DFT results

Formula & Space group & System & Functional & Ionization potential [eV] & experimental value \\
\hline
triclinic Mg2B2O5 & - & (10-2) slab, top layer O, then O and Mg2B2O, from the bulk band edges & hybrid DFT (HSE06) & 7.71 & - \\
Ba4HfRu3O12 & R-3m & (01-12) surface, ending in BaO over BaO2, from the bulk band edges & DFT (r2SCAN) & 3.13 & - \\
NiSnTeO6 & P-31c & (0001) slab, top layer half a plane of NiTe, then 3 O, from the bulk band edges & hybrid DFT (HSE06) & 7.75 & - \\
PbTiO3 & P2/c & (110) slab, top layer O, then PbTi, from the bulk band edges & hybrid DFT (HSE06) & 6.78 & PbTiO3 (P4mm): ionisation energy = 6.9 eV (valence band maximum relative to vacuum) \\
SrCrF6 & C2/m & (11-1) slab, top layer 2 F, then SrCrF2, from the bulk band edges & hybrid DFT (HSE06) & 9.87 & - \\
MgRu2O8 & P1 & (001) slab, top layer O, then O and Ru, from the bulk band edges & hybrid DFT (HSE06) & 6.43 & - \\
In2Te3 & Imm2 & (110) slab, top layer Te, then In, from the bulk band edges & r2SCAN+rVV10 & 5.21 & - \\
TaO2 & P2_1/c & (11-1) slab, top layer O, then O and Ta, from the bulk band edges & hybrid DFT (HSE06) & 4.18 & - \\